DFT results

## tetragonal Ti5Cu4Al (#123)
r²SCAN results
bulk modulus K: 129 GPa